formula  symmetry  functional  remark  result
Sr₂HfPbO₆  I4/m, tetragonal  AM05  -  electron effective mass 0.38 electron masses
GeSi3O8  Pmmm  DFT (LDA)  doubtful: it includes the strain energy of another functional's geometry  formation energy -2.8 eV per atom